First-principles data

* Cd$_{4}$S$_{3}$Se in #38: PBEsol volume per atom 25.6 A^3/atom